First-principles data

According to DFT (LDA), wurtzite AlN with Zn on 12.5% of the cation sites and compensating vacancies on 4.17% of the N sites (stress-free, one quasi-random Al42Zn6N46 cell, uniform polarization reversal through the layered hexagonal structure) has a ferroelectric polarization Ps along c, half of the total reversal 2P_s of 124.8 μC cm⁻². According to LDA on r2SCAN+rVV10 geometries, a vacuum-separated HfO₂ (1̄11) slab containing 2 cation layers and constructed from the monoclinic structure (space group P21/c) (O → 2 F substitution, 4 per 44 Å² on each side) (remark: not checked against measurements; it may have no barrier to the lower form; only metastable) has a surface formation energy (mean of both faces, relative to the crystal and free HF and H2O at 0 K) of -1.0 J/m2, an energy with respect to the bulk monoclinic (P21/c) phase and isolated HF and H₂O molecules at 0 K of -702.7 meV per cation, a ΔE per O → 2 F exchange vs. the bare slab (HF in, H₂O out, negative if favorable) of -1.630 eV and a size of the vacuum-level shift from one face to the other of 0.00 eV. According to PBE0-D3(BJ)//ωB97X-D3(BJ), vapor-phase BH₂(NH₃) splitting into neutral BH₂ and NH₃ fragments (remark: not checked against measurements) has a 0 K bond dissociation energy of 1.44 eV. According to r2SCAN+rVV10, tetragonal (P42/nmc) HfO₂ with uncompensated O vacancies on 4.69% of the O sites (Hf₃₂O₆₁ cell at its equilibrium lattice parameters) has a volume/cation of 32.75 Å³. According to B3LYP-D4/C-PCM, the first intermediate in the aqueous cleavage of the Zr-N bond of Zr(OH)3-NHZr(OH)3 (a cluster model of the oxidised surface of a nitride of Zr) by H2O2 (keeping its O-O bond) (3 further explicit waters, etchant at 1 mol/L, a path on which the metal first binds the new group; at this point: with the bond whole and a new group other than water on the metal) has a d(Zr–N) for the bond to the leaving group of 2.346 Å. At the DFT-r2SCAN level, a Si₃N₄ film on Si(111) (interface ID: 2) (remark: one small model of the interface; the same calculation in HSE06 missed its lab check) shows a valence band edge of Si relative to that of amorphous Si₃N₄ of 0.97 eV and a conduction band offset (CBO) of amorphous Si₃N₄ relative to Si, positive if the amorphous Si₃N₄ CBM is higher of 1.83 eV. According to PBEsol on rescaled r2SCAN geometries, an interstitial O atom in Os (space group P6₃/mmc) (P_H₂O = P_H₂ = 1 bar, solid solution only, compounds not considered) (remark: the same calculation in r2SCAN missed its lab check on heats of solution) has a log₁₀ solubility of O (O/host atomic ratio) at 100 °C of -70.1, a log₁₀ solubility of O (O/host atomic ratio) at 400 °C of -39.9 and a log₁₀ solubility of O (O/host atomic ratio) at 800 °C of -25.7. At the binary-encounter-Bethe (BEB) theory on Hartree-Fock orbitals with an ωB97M-V threshold level, gaseous Sn(CH2SiMe3)Cl3 (name: trichloro(trimethylsilylmethyl)tin) (remark: not checked against measurements) shows an ionization rate constant Kiz for Maxwellian electrons at Te = 2 eV of 3.5e-16 m³/s, an ionization rate constant Kiz for Maxwellian electrons at Te = 3 eV of 3.7e-15 m³/s, an ionization rate constant Kiz for Maxwellian electrons at Te = 5 eV of 2.9e-14 m³/s and an ionization rate constant Kiz for Maxwellian electrons at Te = 10 eV of 1.7e-13 m³/s. At the r2SCAN ΔSCF on r2SCAN+rVV10 geometries level, an O atom (bonded to C and Si, and to Si of the surface; O-C 1.43 Å, O-Si 1.85 Å, O-surface Si 1.87 Å) of intact adsorbed Si(nPr)(OMe)3 on dried amorphous SiO2, with strained, exposed Si and 1.4 free OH per nm² (coverage 0.69 per nm²) (remark: its lab check passed, but had no case like this; one small patch, and a learned potential made the glass; the surface is metastable, as it has a lower form) shows an O 1s BE (vs. E_vac of the adsorbate-free surface, one-point calibration to experiment) of 539.00 eV, an O 1s BE shift from the substrate signal of 0.83 eV, an O 1s BE shift from the substrate line (initial-state part only) of 1.07 eV and a final-state contribution to the O 1s core-level shift relative to the substrate peak of -0.24 eV. According to ωB97M-V//r2SCAN+rVV10, the etch reaction SrF2(s) + 2 CH4(g) → Sr(CH3)2(g) + 2 HF(g) of periodic bulk crystal of SrF₂ (space group Fm-3m) (remark: only r2SCAN+rVV10 has a lab check's verdict) has an overall energy of reaction per atom etched of 10.14 eV. At the PBEsol (partly with r2SCAN force constants) + T-matrix and Boltzmann transport level, Ga on Be's site in wurtzite BeO (space group P63mc) (charge +1, no free-carrier scattering, averaged over directions) (remark: the same calculation in r2SCAN missed its lab check on dopants that give free carriers; the defect's scattering is probably a little low) shows a lattice thermal conductivity (LTC) with 1 × 10^17 defects/cm^3 at T = 300 K of 370 W/m-K, a phononic thermal conductivity at 300 K with 1 × 10¹⁸ defects per cubic centimeter of 364 W/m-K, a lattice thermal conductivity (LTC) with 1 × 10^19 defects/cm^3 at T = 300 K of 322 W/m-K, a lattice thermal conductivity at 300 K for a defect concentration of 1 × 10²⁰ cm⁻³ of 181 W/m-K and a phonon thermal conductivity at 300 K and a defect density of 1 × 10²¹ cm⁻³ of 51.3 W/m-K. At the ωB97M-V//ωB97X-D3(BJ) level, the gas-phase DEA reaction AsCl₂Br + e⁻ → AsCl₂ + Br⁻ (remark: not checked against measurements) shows a thermochemical reaction threshold ΔE(0 K) of -0.75 eV. At the PBE0-D3(BJ)//ωB97X-D3(BJ) level, the gas-phase ion-pair formation e⁻ + ZrCl3(OSiH3) → ZrCl2(OSiH3)⁺ + Cl⁻ + e⁻ (remark: not checked against measurements) shows a thermochemical reaction threshold ΔE(0 K) of 8.69 eV. At the r2SCAN+rVV10 level, the reaction O-H* + ZnCl2 → O-ZnCl* + HCl (first ligand exchange) on hydroxylated bixbyite In₂O₃(111) (3.4 bridging OH nm⁻²) (A = 1.78 nm² per surface cell) (remark: not checked against measurements) shows an adsorption energy before reaction (negative if bound) of -2.48 eV, a reaction energy after desorption of the gaseous product, relative to the separated reactants of -0.07 eV, a pre-desorption reaction energy, from separated reactants to adsorbed products of -0.44 eV and a desorption energy E_des (gaseous product) of 0.36 eV. According to DFT (LDA), Ruddlesden-Popper Ca2TiO4 ((001) film at +2% biaxial strain, space group P42/ncm, the ideal Ruddlesden-Popper cell's axes a ≤ b) (remark: the same calculation in PBEsol on the r2SCAN+rVV10 structure missed its lab check) has an a-axis high-frequency permittivity ε∞ of 5.15, an ε∞ (E ∥ b) of 5.15 and an optical-frequency dielectric constant for E ∥ c of 4.83. According to optB88-vdW, GeCl₄ on bare C54-phase TiSi₂(001) (coverage 0.64 per nm², reacted: split into Ge (on Si) and 4 × Cl (on Ti), 4 Ge-Cl bonds opened) (remark: not checked against measurements; the thin slab distorts; the surface is metastable, as it has a lower form) has a reactive chemisorption energy, gas-phase reference (negative = exothermic) of -6.78 eV. At the B2GP-PLYP-D3(BJ)//ωB97X-D3(BJ) level, the electron-impact fragmentation of SiHF₂Br gas into the cation SiHF₂⁺ and the atomic anion Br⁻ (remark: not checked against measurements) shows a thermochemical reaction threshold ΔE(0 K) of 9.28 eV. At the r2SCAN on HSE06 geometries level, a missing Si atom adjacent to an interstitial O atom in beta-Si₃N₄ (q = +3, S = 1/2, approximately C1 symmetry) shows a total spin-up minus spin-down population of the N atoms of 0.89 electrons, a total spin-up minus spin-down population of the O atoms of 0.06 electrons and a total spin-up minus spin-down population of the Si atoms of 0.05 electrons. At the rev-vdW-DF2 level, O abstraction from adsorbed cyclo[CH(O)CHCHCHCH] by the Rh(211) surface to form Cp(ads) and O(ads) (remark: this method missed its lab check) shows a forward barrier Ea,fwd, referenced to the adsorbed reactant of 0.53 eV. According to optB88-vdW//rev-vdW-DF2, the dissociation of adsorbed IrH into Ir and H adatoms on Si-terminated IrSi(011) (lattice constants b < a < c) (remark: the same calculation in rev-vdW-DF2 missed its lab check) has a forward barrier Ea,fwd, referenced to the adsorbed reactant of 0.69 eV. According to DFT-r2SCAN, a-In-Ga-Zn-O (In:Ga:Zn = 1:1:4) containing an O_i defect (at a site where it rests at charge 0 as a peroxide ion, with O bonded to Zn at 1.94 Å, Zn at 1.94 Å, In at 2.54 Å, and O bonded to In at 2.12 Å, Zn at 2.21 Å) (remark: a learned potential made the glass; not checked against measurements, and a related check on crystals missed; the RPA puts such levels lower in energy; one site in one model) has a (2-/0) charge transition level below the CBM of 0.78 eV. At the DFT-r2SCAN level, ZrO₂:Ge (6.25 cat%) in the monoclinic P21/c phase (coherent with the (001) plane of the polar phase at -2% biaxial strain, in its own most stable orientation, one SQS supercell (Zr₃₀Ge₂O₆₄)) (remark: not checked against measurements) shows an εr^S (static, mean) of 19.6, a static εzz at fixed strain, z along the film normal, the long axis along z and the twofold axis normal to z of 16.5, a mean high-frequency relative permittivity of 4.85, a lowest principal low-frequency permittivity at constant strain, electronic plus ionic of 16.3, a middle eigenvalue of the static dielectric tensor at fixed strain of 21.0 and a greatest principal value of the static relative permittivity tensor at zero strain change of 21.4. According to HSE06-D3(BJ) on r2SCAN+rVV10 geometries, Cl₂/porous h-BN (one molecule, free-standing monolayer, one six-atom ring removed, one H on each of the 6 pore-edge atoms) (dissociated) (remark: bonds of the sheet break open; the molecule pulls one of the sheet's atoms from its place; HCl comes free of the sheet; one such state, which may not be the lowest) has a calculated band gap at Γ for a periodic sheet of 72 atoms of 5.64 eV. At the r2SCAN+rVV10 level, wurtzite ZnO containing 8.33 at.% beryllium relative to total cations ((0001) film, -1% epitaxial strain, one Zn₄₄Be₄O₄₈ SQS supercell, single-domain state) (remark: not checked against measurements) shows a stress-form piezoelectric constant (e33) of 1.16 C/m², a stress-form piezoelectric constant (e31) of -0.73 C/m², a stress-form piezoelectric constant (e15) of -0.56 C/m² and an e31,f piezoelectric coefficient of a substrate-clamped film of -1.28 C/m². According to r2SCAN ΔSCF on r2SCAN+rVV10 geometries, a Hf atom (in C6H18HfN3; bonded to 3 N, and to Si of the surface) of the adsorbed product of the step Si-H* + Hf(NMe2)4 → Si-Hf(NMe2)3* + HNMe2 on Si₀.₅Ge₀.₅(100)-(2×1) with the dangling bond of every dimer atom saturated by one H (adsorbed at an areal density of 0.82/nm²) (remark: its lab check passed, but had no case like this; one random arrangement of the alloy; its calibration, in a metal, may not carry over; the product may have lower forms; less sure for a transition metal in a compound) has a Hf 4f7/2 BE (vs. E_vac of the adsorbate-free surface, one-point calibration to experiment) of 20.02 eV. According to rev-vdW-DF2, Ti on W's site in free-standing monolayer 2H-WSe2 (remark: a lower bound, as the guest's own compounds aren't counted; not checked against measurements) has a W-rich formation energy for charge state q = 0, with titanium supplied from its hcp metal of -0.66 eV and a Se-rich formation energy for charge state q = 0, with titanium supplied from its hcp metal of -2.14 eV. At the DFT-r2SCAN level, an O atom (bonded to 2 In, 1 Ga and 1 Zn at 1.86 to 2.33 Å) in amorphous In-Ga-Zn oxide (In:Ga:Zn = 2:2:1) (defect-free, quenched sample 2) (remark: such values missed their lab check; a learned potential made the glass) shows a ¹⁷O quadrupole coupling constant (C_Q) of -2.71 MHz and a ηQ of 0.87. According to r2SCAN+rVV10//rev-vdW-DF2, Al(C2H5)3Cl adsorbed on Al/Ni-terminated NiAl(110) (remark: the same calculation in rev-vdW-DF2 missed its lab check) has an energy of formation from Al(s), CH₄(g), HCl(g) and H₂(g) of 2.64 eV. At the DFT-r2SCAN level, an O vacancy in a stack of amorphous Al2O3 between Mo(110) electrodes with 6.2 more O per nm² (3.9 Å from the electrode's outer plane at interface 2, in the amorphous Al2O3, at a site bonded to 3 Al, 8.9×10¹³ per cm²) (remark: one site in one model; includes a wider rearrangement of the stack; only its sign was checked against measurements) shows an electron Schottky barrier shift (positive if the effective work function rises) of -0.47 eV. At the r2SCAN+rVV10//rev-vdW-DF2 level, the surface reaction CH₃OH_ads → CH₃_ads + OH_ads on CoSi₂(111), Si termination (remark: not checked against measurements) shows a ΔE_rxn (species adsorbed separately) of -1.40 eV. At the HSE06 + Boltzmann transport with a constant relaxation time level, Rh₂YGe₂ (space group I4/mmm) (DFT-r2SCAN optimised crystal structure) (remark: the same calculation in r2SCAN missed its lab check on Hall coefficients for a constant mean free path; a component's sign depends on the scattering that is assumed) shows a low-field ordinary Hall constant at 295 K for a field applied along the a direction (positive if hole-like) of 6.79 ×10⁻¹⁰ m³/C, a RH (ordinary, B → 0, B ∥ c, T = 295 K, negative if electron-like) of 6.18 ×10⁻¹⁰ m³/C and an ordinary Hall effect (OHE) coefficient averaged over orientations at 295 K (weak field, negative for electrons) of 6.59 ×10⁻¹⁰ m³/C. At the PBEsol (partly with r2SCAN force constants) + T-matrix and Boltzmann transport level, a Ti atom occupying a Ga lattice site in GaInZnO₄ (space group R3m) (modeled as ordered, net charge +1 per defect, ignoring phonon scattering by free carriers, mean over all directions) (remark: the same calculation in r2SCAN missed its lab check on dopants that give free carriers; the defect's scattering is probably a little low; the real, disordered material conducts heat much less well) shows a lattice thermal conductivity (LTC) with 1 × 10^17 defects/cm^3 at T = 300 K of 23.2 W/m-K, a phononic thermal conductivity at 300 K with 1 × 10¹⁸ defects per cubic centimeter of 23.2 W/m-K, a lattice thermal conductivity (LTC) with 1 × 10^19 defects/cm^3 at T = 300 K of 23.2 W/m-K, a lattice thermal conductivity at 300 K for a defect concentration of 1 × 10²⁰ cm⁻³ of 22.5 W/m-K and a phonon thermal conductivity at 300 K and a defect density of 1 × 10²¹ cm⁻³ of 18.7 W/m-K.